Computed values

Q: What does r2SCAN+U shifted to the HSE06 gap give for KNiPaO4 in Imma?
A: The threshold energy for direct absorption of 1 per micrometer is 4.70 eV, the calculated excess of the optical onset over the energy gap is 0.15 eV, the threshold energy for direct absorption of 10 per micrometer is 5.03 eV, the direct contribution to the absorption coefficient at 589 nm is 0.00 per μm and the photovoltaic efficiency limit of a 0.5 μm film from direct optical transitions is 0.0 %.

Q: What does r2SCAN meta-GGA give for MgIr2Sn2 in P-3m1?
A: The bandgap calculated with spin–orbit coupling (SOC) is 0.00 eV.

Q: What does r2SCAN meta-GGA give for orthorhombic ZnCu3Sr in Imma, no. 74?
A: The interband contribution to ε2 at 0.5 eV is 94, the interband contribution to ε2 at 0.75 eV is 44, the interband contribution to ε2 at 1 eV is 31, the interband contribution to ε2 at 1.25 eV is 26, the interband contribution to ε2 at 1.5 eV is 18 and the interband contribution to ε2 at 2 eV is 14.

Q: What does r2SCAN+SOC give for Na2FeO3 in P-1?
A: The magnetocrystalline anisotropy K is 2.15 MJ/m³ and the E_MAE is 0.87 meV per magnetic atom.

Q: What does r2SCAN meta-GGA give for tetragonal Ta2CaK2O7 in I4/mmm, no. 139?
A: The closest Ta–O contact distance is 1.86 angstrom, the closest Ca–O contact distance is 2.70 angstrom and the closest K–O contact distance is 2.73 angstrom.

Task: estimate the r2SCAN+U+rVV10 result for triclinic TiK2RbCl6 in P1, no. 1.
Answer: average atomic basin volume of rubidium from Bader analysis 27.2 Å³, average atomic basin volume of potassium from Bader analysis 22.2 Å³, average atomic basin volume of titanium from Bader analysis 9.6 Å³ and average atomic basin volume of chlorine from Bader analysis 35.5 Å³

Task: estimate the r2SCAN+rVV10 result for NH4K5Zn4Sn5S17 in I-4m2.
Answer: first-order pressure coefficient of the electronic gap 14.4 meV/GPa, calculated volumetric deformation potential of the energy gap -0.33 eV, calculated aV (lowest direct gap) -0.18 eV and hydrostatic bulk modulus 22.9 GPa

Q: What does r2SCAN meta-GGA give for hexagonal Al2Mg in P63/mmc, no. 194?
A: The DOS at the Fermi level is 0.35 per eV per atom.